Calculated properties

Compound & Case & Method & Remark & Segregation energy from an interstitial site in bulk RuAl (negative if bound) (most stable site) [eV] \\
\hline
RuAl(110)/TiN(111) CSL heterointerface (N-terminated TiN) with interstitial B & one solute atom per 1.64 nm², matched at 13:21 surface cells, rotated by 11.3°, TiN strained by 1.7% and -1.2% & DFT (PBEsol) & not checked against measurements; an idealized interface, with no sites tried inside the TiN & -1.23 \\
H dopant in an interstitial position at the Σ5 [001](210) symmetric tilt grain boundary in RuAl of CsCl type & one solute atom per 1.19 nm² & DFT (PBEsol) & not checked against measurements & -0.46 \\